Fe$_{4}$P$_{3}$ (C2/m) / r2SCAN meta-GGA / ⟨q$_{Bader}$⟩(Fe): 0.49 e / ⟨q$_{Bader}$⟩(P): -0.65 e
Ac$_{2}$Ag$_{2}$In (Cmmm) / r2SCAN meta-GGA / ⟨q$_{Bader}$⟩(Ac): 1.49 e / ⟨q$_{Bader}$⟩(Ag): -0.93 e / ⟨q$_{Bader}$⟩(In): -1.12 e
Sr$_{2}$IrCuAl$_{4}$ (Amm2) / r2SCAN meta-GGA / ⟨q$_{Bader}$⟩(Sr): 1.33 e / ⟨q$_{Bader}$⟩(Ir): -4.20 e / ⟨q$_{Bader}$⟩(Cu): -2.37 e / ⟨q$_{Bader}$⟩(Al): 0.98 e
scandium tantalate (Pnc2) / r2SCAN meta-GGA / ⟨q$_{Bader}$⟩(Sc): 2.15 e / ⟨q$_{Bader}$⟩(Ta): 3.03 e / ⟨q$_{Bader}$⟩(O): -1.30 e
Mn$_{2}$Ge (Pnma) / r2SCAN meta-GGA / ⟨q$_{Bader}$⟩(Mn): 0.52 e / ⟨q$_{Bader}$⟩(Ge): -1.04 e
Sc$_{2}$ZnIn (P4/mmm) / r2SCAN meta-GGA / ⟨q$_{Bader}$⟩(Sc): 1.38 e / ⟨q$_{Bader}$⟩(Zn): -1.43 e / ⟨q$_{Bader}$⟩(In): -1.33 e
BaCo$_{2}$(PO$_{4}$)$_{2}$ (P-3) / r2SCAN+U / ⟨q$_{Bader}$⟩(Ba): 1.72 e / ⟨q$_{Bader}$⟩(Co): 1.44 e / ⟨q$_{Bader}$⟩(P): 3.88 e / ⟨q$_{Bader}$⟩(O): -1.55 e
TiAgAl$_{2}$ (P4/mmm) / r2SCAN meta-GGA / ⟨q$_{Bader}$⟩(Ti): 0.78 e / ⟨q$_{Bader}$⟩(Ag): -0.85 e / ⟨q$_{Bader}$⟩(Al): 0.03 e
Sr2CuO3 (Immm) / r2SCAN meta-GGA / ⟨q$_{Bader}$⟩(Sr): 1.56 e / ⟨q$_{Bader}$⟩(Cu): 0.93 e / ⟨q$_{Bader}$⟩(O): -1.35 e
BaCaZr2O6 (P4/mmm) / r2SCAN meta-GGA / ⟨q$_{Bader}$⟩(Ba): 1.57 e / ⟨q$_{Bader}$⟩(Ca): 1.67 e / ⟨q$_{Bader}$⟩(Zr): 2.65 e / ⟨q$_{Bader}$⟩(O): -1.42 e
Sc$_{3}$S$_{4}$ (Cmmm) / r2SCAN meta-GGA / ⟨q$_{Bader}$⟩(Sc): 1.79 e / ⟨q$_{Bader}$⟩(S): -1.34 e
Y$_{3}$Pd$_{4}$P$_{4}$ (Immm) / r2SCAN meta-GGA / ⟨q$_{Bader}$⟩(Y): 1.77 e / ⟨q$_{Bader}$⟩(Pd): -0.35 e / ⟨q$_{Bader}$⟩(P): -0.98 e
Pt5Ge2 (C2/c) / r2SCAN meta-GGA / ⟨q$_{Bader}$⟩(Pt): -0.33 e / ⟨q$_{Bader}$⟩(Ge): 0.83 e
yttrium oxyfluoride (P2$_{1}$/c) / r2SCAN meta-GGA / ⟨q$_{Bader}$⟩(Y): 2.28 e / ⟨q$_{Bader}$⟩(O): -1.44 e / ⟨q$_{Bader}$⟩(F): -0.84 e
HfIr7 (Fm-3m) / r2SCAN meta-GGA / ⟨q$_{Bader}$⟩(Hf): 1.88 e / ⟨q$_{Bader}$⟩(Ir): -0.27 e
CaGe(PO$_{4}$)$_{2}$ (C2/c) / r2SCAN meta-GGA / ⟨q$_{Bader}$⟩(Ca): 1.70 e / ⟨q$_{Bader}$⟩(Ge): 2.69 e / ⟨q$_{Bader}$⟩(P): 3.89 e / ⟨q$_{Bader}$⟩(O): -1.52 e